With r2SCAN+rVV10//rev-vdW-DF2, we obtain for the reaction Cu(hfac)(cod)* → Cu(cyclo[CCH2CH2CHCHCH2CH2CH])(hfac)* + H* on Al/Cu-terminated θ-CuAl2(101) (cod: 1,5-cyclooctadiene, hfac: hexafluoroacetylacetonate) (remark: this method puts whole depositions too far uphill) a reaction energy (each species adsorbed separately) of 0.06 eV.
With HSE06-D3(BJ)//r2SCAN+rVV10, we obtain for the reaction GeH3* → GeH2* + H* (decomposition of an adsorbed fragment; the group's H moves to a surface Ge atom that is two bonds from its site, and its Ge atom bonds to a surface Ge atom that is two bonds from its site) at the two atoms of one dimer (Ge-GeH3 and Ge-H) on otherwise clean Ge(001)-2×1 under +1.5% in-plane strain (2.64 nm² supercell) (remark: not checked against measurements; a state with two lone dangling bonds may have a lower, spin-polarized form) a reaction energy of 0.06 eV.
Calculations on a C atom (bonded to 3 H and O) of intact adsorbed MeOH on bare Pd(111) slab (surface coverage 0.95 nm⁻²) with r2SCAN ΔSCF on r2SCAN+rVV10 geometries (remark: not checked against measurements) yield a core-level C 1s binding-energy shift (relative to C bonded to 3 H and O in gaseous MeOH, after adding the adsorbate-free surface's work function) of -1.31 eV, an initial-state part of the C 1s shift (relative to C bonded to 3 H and O in gaseous MeOH, after adding the adsorbate-free surface's work function) of 1.24 eV and a final-state (screening) part of the C 1s shift (relative to C bonded to 3 H and O in gaseous MeOH, after adding the adsorbate-free surface's work function) of -2.55 eV.
With r2SCAN ΔSCF on r2SCAN+rVV10 geometries, we obtain for an O atom (in C2H3O2; bonded to C, and to Si of the surface; one of 2 alike) of reacted acetic acid (split into C2H3O2 (on Si) and H (on N)) on bare β-Si3N4(10-10) (coverage 0.76 per nm²) (remark: not checked against measurements; other products may be lower; less sure, as electrons probably drifted into a level that the hole pulls down) a core-level O 1s binding-energy shift (relative to O bonded to C in gaseous AcOH) of 2.17 eV and a final-state (screening) part of the O 1s shift (relative to O bonded to C in gaseous AcOH) of -1.66 eV.
Calculations on N on the O site complexed with O on the N site in sinoite (N₂OSi₂) (charge -1, spin 1/2, about C1 symmetry, nucleus: N with 3 Si at 1.72 to 1.75 Å, 1.75 Å from the atom with the most spin, the lower in isotropic coupling's size of 2 such) with DD-PBE0 on HSE06 geometries (remark: this charge is never the stable one) yield an isotropic ¹⁴N hyperfine coupling a of 24.5 MHz, an axial ¹⁴N hyperfine coupling b (A∥ = a + 2b) of 2.83 MHz, a quadrupole coupling eQVzz/h of ¹⁴N of -2.17 MHz and a net spin on the atom (in its Voronoi cell) of 0.059 electrons.
With r2SCAN molecular dynamics, we obtain for one impact of a neutral 25 eV Ar atom on α-quartz SiO2(0001) with 9.7 geminal silanols per nm², after 9.7 exchanges per nm² of OH for Cl (incident along the normal, aimed at a point 0.1 Å from the highest Si atom, on a line that passes 1.31 Å from Cl 1.5 Å above the top and 0.10 Å from Si at the top, slab at 0 K, depths below the host's highest atom, negative above it) (remark: one trajectory, not a mean) a depth of the projectile (at 36.6 fs) of -1.79 Å, a depth of the projectile (at 50.6 fs) of -1.49 Å, a depth of the projectile (at 65.7 fs) of -1.58 Å, a depth of the projectile (at 83.2 fs) of -1.97 Å and a depth of the projectile (at 101.2 fs) of -2.53 Å.
Calculations on randomly placed B atoms on Al sites in NiAl (space group Pm-3m) (2.8 per 100 lattice sites, or 6% of the Al sites, atoms at rest, averaged over directions) with LDA + Kubo-Greenwood on PBEsol geometries (remark: many defects may have changed form on relaxing) yield a residual resistivity of 14.1 μΩ cm and a residual resistivity per defect concentration of 5.0 μΩ cm per % of sites.
Calculations on diffusion of the pair of substitutional Co and a vacancy on Al sites along the Σ3 (111)[11̄0] symmetric tilt grain boundary in CsCl-type IrAl with PBEsol (remark: not checked against measurements; the defect probably lies lower away from the boundary; its electronic state is unsure) yield a segregation energy from the same defect in bulk IrAl (negative if bound) of 2.11 eV.
Calculations on TS2 for Zr–O bond cleavage of Zr(OSiH₃)₂(OH)–OSiH₃ by HCl in water, a cluster model of zirconium silicate (3 further explicit waters, etchant at 1 mol/L, its parts already together, a path on which the metal first binds the new group; at this point: 3 H transfers) with B3LYP-D4/C-PCM yield a Zr-O distance (bond to the leaving group) of 2.136 Å and a magnitude of the imaginary frequency of 540 cm-1.
Calculations on N at the Σ19 (331)[1-10] symmetric tilt grain boundary in fcc Cu (one solute atom per 1.11 nm²) with RPBE (remark: only its sign in r2SCAN was checked against measurements) yield a Rice-Wang change in the work of separation per solute atom (negative if embrittling) (solute at its most stable site on either fracture surface) of -0.44 eV.
Calculations on the reaction O(surface) + H2S(g) → S(surface) + H2O(g) on previously adsorbate-free noncrystalline Al₂O₃ surface in which 0.9 oxygen atoms per nm² have been exchanged for sulfur (1.11 nm² supercell) with rev-vdW-DF2//r2SCAN+rVV10 (remark: not checked against measurements; one patch of a glass that a learned potential made) yield a mean reaction energy (from zero up to this coverage) of 0.21 eV.
Calculations on adsorbed O₂ on 4H-SiC(0001̄):H with every surface C site bearing one H (1.02 intact molecules per nm²) with r2SCAN+rVV10 (remark: not checked against measurements; the gap nearly closes, so it's sensitive to the cell and method; at best metastable, as a reacted form is lower in r2SCAN+rVV10) yield an adsorption energy (negative if bound) of -0.10 eV.
Calculations on the aqueous equilibrium [HfF4(H2O)4] + F⁻ ⇌ [HfF5(H2O)2]⁻ + 2 H2O with ωB97M-V/C-PCM//B3LYP-D4 with no outer waters (remark: the same calculation in ωB97M-V/SMD missed its lab check) yield a log10 of the binding constant at 25 °C of 20.5.
With r2SCAN molecular dynamics, we obtain for the recoil ejection of Hf from the surface of amorphous HfO₂ bearing 6.7 surface OH per nm² (hafnium at a depth of 4.27 Å from the slab's highest atom, attached through 7 Hf–O bonds, recoiling perpendicularly outward, 0 K, 1.19 nm² cell) (remark: not checked against measurements; a learned potential made the glass) an outward kinetic energy left to the HfO3 once it has escaped (estimated after a recoil of 27.55 eV) of 1.27 eV and an outward kinetic energy left to the HfO3 once it has escaped (estimated after a recoil of 34.76 eV) of 8.87 eV.
With rev-vdW-DF2, we obtain for the reaction Ta(NH3)Cp(CO)2* → Ta(NH2)Cp(CO)2* + H* on N-terminated ε-TaN(10-11) a N-H distance in the transition state (breaking bond) of 1.36 Å, a magnitude of the transition state's imaginary frequency (rigid slab) of 1419 cm-1, a net Bader charge on the adsorbate in the transition state of -1.15 e and a zero-point correction to the forward barrier of -0.15 eV.
With r2SCAN on HSE06 geometries, we obtain for substitutional Y on the Ge site in rutile GeO₂ (space group P4₂/mnm) (charge +1, spin 1, about C2v symmetry, nucleus: O with 3 Ge at 1.87 to 1.92 Å, 2.55 Å from the atom with the most spin, mean of 4 alike) (remark: in a test radical the isotropic part was over 25% off the all-electron value) an isotropic ¹⁷O hyperfine coupling a of -2.45 MHz and an axial ¹⁷O hyperfine coupling b (A∥ = a + 2b) of -4.01 MHz.
With HSE06 (relaxed in HSE06), we obtain for hydrogen interstitial (H_i) in a-In-Si-Zn-O with In:Si:Zn = 3:1:2 (remark: a learned potential made the glass; not checked against measurements; leaves out levels buried in the valence band; some of its traps are shallow in r2SCAN, and may ionise in a larger cell) a standard deviation over sites of the filled Kohn-Sham defect level (charge -1, as a hydroxyl beside two trapped electrons) of 0.38 eV.
Calculations on substitutional Cd on the Zr site in m-O₂Zr (total spin moment of 1 μB in the +1 charge state and 0 μB in the 0 charge state) with HISS (remark: the same atoms are lower as another defect; such values missed their lab check) yield a relaxation energy (charge +1, from the geometry of charge 0) of 1.38 eV, a Huang Rhys factor (charge +1, from the geometry of charge 0) of 35, an effective phonon energy (charge +1, along the +1/0 configuration coordinate) of 35 meV, a relaxation energy (charge 0, from the geometry of charge +1) of 1.45 eV, a Huang Rhys factor (charge 0, from the geometry of charge +1) of 34 and an effective phonon energy (charge 0, along the +1/0 configuration coordinate) of 38 meV.
Calculations on polar orthorhombic (Pca21) Hf0.25Zr0.75O2 with Si on 6.25% of the cation sites (stress-free, one quasi-random Zr23Hf7Si2O64 cell, single domain, axis 1 the long one and 3 along the polarization as counted from fluorite) with PBEsol (remark: not checked against measurements; a more distorted form of the stress-free polar phase is lower) yield an elastic constant C44 of 74 GPa, an elastic constant C55 of 44 GPa and an elastic constant C66 of 91 GPa.
Calculations on InSb (space group F-43m) doped with 9.0×10²⁰ cm⁻³ Si occupying 6.25% of the In sublattice (periodic dopant array, charge state q = 0, cell fixed to the undoped r2SCAN+rVV10 lattice, no SOC) with r2SCAN (remark: the same calculation in HSE06 missed its lab check; the doped cell's gap is inverted) yield a calculated change in the band gap on doping (between the host-like band edges) of -0.161 eV.
With HSE06, we obtain for Au on Si's site next to interstitial Li in diamond cubic Si (space group Fd-3m) (in its lowest form at each charge) a change in formation energy at a hydrostatic volume change of -1.5% (charge -1, Fermi level at the valence band top) of 79 meV, a change in formation energy at a hydrostatic volume change of +1.5% (charge -1, Fermi level at the valence band top) of -79 meV, a change in formation energy at -2% biaxial strain in the (001) plane in the most favourable orientation (charge -1, Fermi level at the valence band top) of -36 meV, a change in formation energy at +2% biaxial strain in the (001) plane in the most favourable orientation (charge -1, Fermi level at the valence band top) of -411 meV, a change in formation energy at -1% strain under uniaxial stress along [110] in the most favourable orientation (charge -1, Fermi level at the valence band top) of -105 meV and a change in formation energy at +1% strain under uniaxial stress along [110] in the most favourable orientation (charge -1, Fermi level at the valence band top) of -103 meV.
Calculations on thermal ALD of Ni on Ni(111) from Ni(EtCp)2, then NH3, then H2 (doses: 10 Pa for 2 s then 100 Pa for 10 s then 100 Pa for 10 s, with 5 s purges) with a mean-field microkinetic model on optB88-vdW//rev-vdW-DF2 (worse than guessing on published processes) (remark: this model missed its lab check; the model has no sink for the precursor's carbon, so any that stays limits growth; no sign that the precursor is stable) yield a highest temperature of the ALD window (scanned from 50 to 400 °C) of 400 °C.
Calculations on an intermediate in the gas-phase ligand-exchange reaction Ga(C₂H₅)₃ + In(CH₃)₃ → Ga(C₂H₅)₂(CH₃) + In(C₂H₅)(CH₃)₂ (off-pathway species, S = 0, with both reactant-side and product-side bonds) with PW6B95-D3(BJ)//ωB97X-D3(BJ) (remark: not checked against measurements) yield an enthalpy at 298 K relative to the separated reactants of -31.1 kJ/mol.
With r2SCAN, we obtain for a free-standing (100) slab, 1.73 nm thick, of AsNb (space group I4₁md) (number of atomic layers N = 10) (remark: magnetic here, unlike the bulk, perhaps spuriously; functionals differ widely on its moments) a largest atomic magnetic moment of 0.56 μB, a lowest atomic magnetic moment (negative if opposed to the largest) of -0.20 μB and a net sum of the atomic magnetic moments (per 40-atom cell) of 0.84 μB.